First-principles data

Compound	Space group	Case	Theory	Remark	Result
Ca4BiSbO	I4mm, No. 107	mobile electrons	HSE06 + SOC	-	S at carrier concentration 1e+18 cm⁻³ and T = 900 K -504 uV/K; S at carrier concentration 1e+19 cm⁻³ and T = 900 K -312 uV/K; S at carrier concentration 1e+20 cm⁻³ and T = 900 K -151 uV/K
TlPO4	Cmcm	holes	r²SCAN + SOC	-	S at carrier concentration 1e+18 cm⁻³ and T = 300 K 589 uV/K; S at carrier concentration 1e+19 cm⁻³ and T = 300 K 393 uV/K; S at carrier concentration 1e+20 cm⁻³ and T = 300 K 216 uV/K; S at carrier concentration 1e+21 cm⁻³ and T = 300 K 94 uV/K
BaMnP2S8	P-3, No. 147	-	DFT (r2SCAN)	-	centroid of the Ba-projected phonon DOS 66 cm⁻¹; centroid of the Mn-projected phonon DOS 210 cm⁻¹; centroid of the P-projected phonon DOS 378 cm⁻¹; centroid of the S-projected phonon DOS 232 cm⁻¹
CrVAsO6	P42nm, No. 102	-	r²SCAN+U and HSE06	signs depend on the cell's orientation	piezoelectric stress coefficient e15 -0.49 C/m2; piezoelectric stress coefficient e31 -0.19 C/m2; piezoelectric stress coefficient e33 0.41 C/m2